Simulation summary

- diamond-cubic germanium, Mn interstitial, at the measured lattice, charge +2, spin 5/2, about Td symmetry, nucleus: Ge with 4 Ge at 2.44 to 2.45 Å, 5.02 Å from the atom with the most spin, mean of 4 alike: DD-PBE0 on HSE06 geometries (remark: the isotropic part lacks core polarization) a_iso(⁷³Ge) -1.04 MHz, anisotropic ⁷³Ge hyperfine coupling constant b (A∥ = a + 2b) -0.27 MHz
- wurtzite aluminum nitride, pair made of an Al vacancy and a Ge dopant on an Al site, charge +1, spin 3/2, about Cs symmetry, nucleus: Ge with 4 N at 1.81 to 1.89 Å, part of the defect, 3.75 Å from the atom with the most spin: r2SCAN on HSE06 geometries (remark: the isotropic part lacks core polarization) a_iso(⁷³Ge) 1.77 MHz, anisotropic ⁷³Ge hyperfine coupling constant b (A∥ = a + 2b) -0.05 MHz
- wurtzite gallium nitride in #186, pair made of a Mn dopant on a Ga site and a Ge dopant on a Ga site, charge +1, spin 2, about C1 symmetry, nucleus: Ge with 4 N at 1.85 to 1.89 Å, part of the defect, 3.24 Å from the atom with the most spin: PBEsol on HSE06 geometries (remark: the isotropic part lacks core polarization) a_iso(⁷³Ge) -2.87 MHz, anisotropic ⁷³Ge hyperfine coupling constant b (A∥ = a + 2b) -0.11 MHz
- rutile germanium dioxide, Mo dopant on a Ge site, charge +1, spin 1/2, about D2h symmetry, nucleus: Ge with 6 O at 1.87 to 1.94 Å, 3.47 Å from the atom with the most spin, mean of 4 alike: DFT-HSE06 (remark: the isotropic part lacks core polarization) a_iso(⁷³Ge) -8.25 MHz, anisotropic ⁷³Ge hyperfine coupling constant b (A∥ = a + 2b) -0.39 MHz
- 4H-silicon carbide in #186, pair made of a Ge dopant on a Si site and a Be dopant on a Si site, 4H polytype, charge -1, spin 1/2, on the hexagonal site of Si and the hexagonal site of Si, about C1 symmetry, nucleus: Ge with 4 C at 1.94 to 1.98 Å, part of the defect, 4.84 Å from the atom with the most spin: r2SCAN on HSE06 geometries (remark: the isotropic part lacks core polarization) a_iso(⁷³Ge) 2.16 MHz, anisotropic ⁷³Ge hyperfine coupling constant b (A∥ = a + 2b) -1.46 MHz
- cubic yttrium oxide, pair made of a Zr dopant on an Y site and a Ge dopant on an Y site, charge +1, spin 1/2, on the Y site with 6 O at a mean 2.28 Å and the Y site with 6 O at a mean 2.28 Å, about C1 symmetry, nucleus: Ge with 3 O at 1.84 to 1.90 Å, part of the defect and with the most spin: r2SCAN on HSE06 geometries (remark: this charge is never the stable one; the isotropic part lacks core polarization) a_iso(⁷³Ge) -825 MHz, anisotropic ⁷³Ge hyperfine coupling constant b (A∥ = a + 2b) -15.7 MHz